DFT results

* Y4O4TeSe (Cmmm): PBEsol hole effective mass (harmonic mean over directions) 0.472 m_e, GH 39.48 GPa, Young's modulus (Voigt–Reuss–Hill average) 103.1 GPa, highest Gamma-point phonon wavenumber of the calculated cell 605.2 1/cm, VRH Poisson's ratio 0.306, longitudinal wave speed cL in a polycrystal 4.932 km/s
* MoSeTe (R3m, No. 160): PBE+D3(BJ) hole effective mass (harmonic mean over directions) 1.061 m_e, GH 37.35 GPa, Young's modulus (Voigt–Reuss–Hill average) 90.95 GPa, elastic tensor component C11 158.7 GPa, elastic tensor component C12 37.02 GPa